Within r2SCAN meta-GGA, rhombohedral ordered Hg0.5Zn0.5Te0.5S0.5 (02-21) (R3m, #160) is found to have a surface energy of 0.4 J/m².